Simulation summary

polar orthorhombic (Pca21) ZrO2 with S on 6.25% of the anion sites, stress-free, Zr32O60S4 cell / DFT (LDA) (remark: not checked against measurements) / lattice constant a: 5.265 angstrom / unit-cell parameter b: 5.098 angstrom / c-axis lattice constant: 5.042 angstrom
wurtzite ZnO with 4.17% Na and 4.17% Y on the cation sublattice, σ = 0, single SQS configuration, Zn$_{44}$Na$_2$Y$_2$O$_{48}$ / DFT (r2SCAN) (remark: not checked against measurements) / lattice constant a: 3.277 angstrom / c-axis lattice constant: 5.215 angstrom
La$_3$Ni$_3$Zn (Cmcm), cell setting with a < b < c / DFT (r2SCAN) / a: 4.289 angstrom / b-axis lattice constant: 10.046 angstrom / c lattice constant: 13.666 angstrom
layered hexagonal Al$_{0.75}$Sc$_{0.25}$N (layers constrained to be planar) doped with 6.25% Mg on the cation sublattice and charge-compensated by 2.08% vacancies on the N sublattice, σ = 0, single SQS configuration, Al$_{33}$Sc$_{12}$Mg$_3$N$_{47}$ / DFT (PBEsol) (remark: not checked against measurements) / lattice constant a: 3.423 angstrom / c-axis lattice constant: 4.247 angstrom